First-principles data

CoPtNi3 [R3m], (11-20) facet, 7.7 Å slab by HSEsol => density of states within about 0.2 eV of the Fermi level 0.222 states/eV per atom, spin polarisation near the Fermi level -10.60 %, largest spin moment on one atom 2.218 μB
TiRh2Si [I4/mmm], (100) surface, 7.8 Å film by r2SCAN => density of states within about 0.2 eV of the Fermi level 0.594 states/eV per atom
BaAg2Ge2 [I4/mmm] by r2SCAN => density of states within about 0.2 eV of the Fermi level 0.353 states/eV per atom
UIrSi3 [I4mm], (100) facet, 6.2 Å slab by PBEsol => density of states within about 0.2 eV of the Fermi level 1.648 states/eV per atom, spin polarisation near the Fermi level 63.68 %, largest spin moment on one atom 2.061 μB
ordered Ta1.5Nb0.5CN [P-6m2] by HSE06 => density of states within about 0.2 eV of the Fermi level 0.425 states/eV per atom
La2PdNiCu [P21/m], (010) facet, 6.2 Å slab by HSE06 => density of states within about 0.2 eV of the Fermi level 0.482 states/eV per atom
SrMg2Pt [Cmcm], (001) surface, 4.1 Å film by HSE06 => density of states within about 0.2 eV of the Fermi level 0.411 states/eV per atom
Fe3CoPtNi [P4mm], (110) surface, 3.7 Å film by PBEsol => density of states within about 0.2 eV of the Fermi level 0.933 states/eV per atom, largest spin moment on one atom 2.947 μB